DFT results

crystal	space group	case	method	result
Au1 Fe1 Zn1	P4/nmm, #129	(101) surface, 11.3 Å thin film	HSE12s	density of states within about 0.2 eV of the Fermi level 0.303 states/eV per atom; largest spin moment on one atom 3.460 μB
Ag1 B1 Se2	P1̄, #2	-	rVV10	volume 25 Å³ per atom
Nb3 Ta4	R3̄m, #166	-	r²SCAN+SOC	density of states within about 0.4 eV of the Fermi level 1.305 states/eV per atom
Mg4IrCu2	-	(0001) film, about 14 Å thick (on the ordered crystal's own axes)	optB88-vdW	density of states within about 0.2 eV of the Fermi level 0.529 states/eV per atom
B4 Fe1 Nb1	P6/mmm, #191	V_Fe⁰, supercell of 24 atoms	r2SCAN	density of states within about 0.4 eV of the Fermi level 0.322 states/eV per atom
Fe3Ni2	Pmna	(001) surface, 11.3 Å film	LDA	work function 4.5 eV
Ba1 Pd1 Si3	I4mm, #107	Sn_Si (5-fold site), substituted fraction x = 1/15	HSE06	density of states within about 0.4 eV of the Fermi level 0.286 states/eV per atom
Br1 I5 In2 K2	P1, #1	-	SCAN+rVV10	calculated band gap 1.2 eV